First-principles data

compound, symmetry, case, method, mean O–In distance over 4 neighbors of the defect O atom in a 64-site cell with one k-point [Å]
zinc-blende InP, F-43m, "O on P's site, charge +1, Td symmetry", PBEsol at r2SCAN's lattice, 2.367